First-principles data

When K2Ca(SO4)2 [R-3m, No. 166] is calculated with HSE06, the calculated electronic band gap is 7.9 eV.
We ran HSE06 on Dion–Jacobson layered perovskite RbPb2Nb3O10 and found that its calculated electronic band gap is 2.5 eV. When it is measured, the band gap is 2.6 eV.
We ran r2SCAN on Sc2ZrZn [Imm2] and found that its calculated electronic band gap is 0.0 eV.
We ran HSE06 on In2SnSe4 [P-42m, No. 111] and found that its calculated electronic band gap is 0.8 eV.
When CuAu3Te2 [R-3m] is calculated with HSE06, the calculated electronic band gap is 1.5 eV.
We ran HSE06 on BaHfGe2O7 [C2, No. 5] and found that its calculated electronic band gap is 5.5 eV.
When Na2AgCuBr6 [P1, No. 1] is calculated with HSE06, the calculated electronic band gap is 0.4 eV.
When KMoSbO5 [P21/c, No. 14] is calculated with HSE06, the calculated electronic band gap is 4.5 eV.
When LiScPdSn [F-43m, No. 216] is calculated with HSE06, the calculated electronic band gap is 0.6 eV.
We ran HSE06 on NiHf8Te6 [Pmmn] and found that its calculated electronic band gap is 0.0 eV.
We ran HSE06 on Cm4Se7S [P1, No. 1] and found that its calculated electronic band gap is 0.6 eV.
We ran HSE06 on Ba4UPu3O12 [C2/m, No. 12] and found that its calculated electronic band gap is 0.6 eV.
We ran HSE06 on GdY3O6 [C2, No. 5] and found that its calculated electronic band gap is 5.5 eV.
When TaPd2Ag [P4/mmm, No. 123] is calculated with r2SCAN, the calculated electronic band gap is 0.0 eV.
When CrSn3(PO4)6 [R3, No. 146] is calculated with HSE06, the calculated electronic band gap is 1.6 eV.
We ran r2SCAN+rVV10 on Y2MgTe4 [C2/m, No. 12] and found that its calculated electronic band gap is 1.2 eV.
When ZnScInS4 [Imma] is calculated with HSE06, the calculated electronic band gap is 2.4 eV.
When Ba4InIrO8 [Cmmm, No. 65] is calculated with HSE06, the calculated electronic band gap is 1.6 eV.
When ZrBeCd [Cmcm, No. 63] is calculated with r2SCAN, the calculated electronic band gap is 0.0 eV.
When Mg2CdIO6 [R3] is calculated with HSE06, the calculated electronic band gap is 1.2 eV.
We ran HSE06 on Li3La3PbSn2 [P-62m, No. 189] and found that its calculated electronic band gap is 0.0 eV.
When Pd3In2Se2 [R-3m, No. 166] is calculated with r2SCAN, the calculated electronic band gap is 0.0 eV.
When CsLi2Cu2Br6 [P-1] is calculated with HSE06, the calculated electronic band gap is 0.3 eV.
When TiZn2Ge [P4/mmm] is calculated with r2SCAN, the calculated electronic band gap is 0.0 eV.